DFT results

- Si(100)-(2×1), with one NH2 and one H on each dimer, and every NH2 on the same side of the row, etch step (*Si)2(*SiH)Si(NH2) + HF(g) → (*Si)(*SiH)SiF(NH2) + *SiH (HF breaking the Si-Si back bond), 1.18 nm² cell: transition-state theory on HSE06-D3(BJ)//r2SCAN+rVV10 (remark: r2SCAN+rVV10 missed its lab check on barriers) log10 of the rate of crossing the barrier in s⁻¹ (from the gas at 1 Torr, per free site, 250 °C) -7.9, log10 of the rate of crossing the barrier in s⁻¹ (from the gas at 1 Torr, per free site, 600 °C) -3.4, log10 of the rate constant of crossing the barrier in s⁻¹ (from the adsorbed state, 25 °C) -17.6, log10 of the rate constant of crossing the barrier in s⁻¹ (from the adsorbed state, 250 °C) -4.3, log10 of the rate constant of crossing the barrier in s⁻¹ (from the adsorbed state, 600 °C) 2.9